First-principles data

| compound | symmetry | system | theory | result |
|---|---|---|---|---|
| RuPbTeO<sub>6</sub> | P312, no. 149 | +1% equibiaxial strain in (0001) | HSE06 | largest spin moment on one atom 1.327 μB; energy relative to the unstrained cell 2.666 meV/atom; mean in-plane stress, positive in tension 2.968 GPa |
| MoNaCs<sub>2</sub>F<sub>6</sub> | Fm-3m, no. 225 | - | Hartree-Fock | largest spin moment on one atom 2.155 μB |
| TiSrF<sub>5</sub> | C2/c, no. 15 | P = 6 GPa | HSE06 | largest spin moment on one atom 0.752 μB |
| VCaBr<sub>5</sub>Cl | P1, no. 1 | - | r²SCAN | largest spin moment on one atom 1.071 μB |
| FeLu<sub>2</sub>KO<sub>6</sub> | R-3, no. 148 | - | TPSSh | largest spin moment on one atom 2.535 μB |
| Rb4RuO4 | C2/m | +2.25% shear strain between [100] and [010] | r²SCAN+D3(BJ)-ATM | largest spin moment on one atom 1.125 μB; energy relative to the unstrained cell 0.289 meV/atom; shear stress 0.197 GPa |
| Fe2BiSbO8 | Immm | +1.6% uniaxial strain along [100] | r²SCAN+rVV10 | largest spin moment on one atom 4.044 μB; energy relative to the unstrained cell 2.586 meV/atom; uniaxial stress, positive in tension 4.482 GPa |
| FeK<sub>2</sub>GeTe<sub>4</sub> | I-42m, no. 121 | under uniaxial strain of +0.5% in the [001] direction | r²SCAN | largest spin moment on one atom 3.517 μB; energy relative to the unstrained cell 0.150 meV/atom; uniaxial stress, positive in tension 0.290 GPa |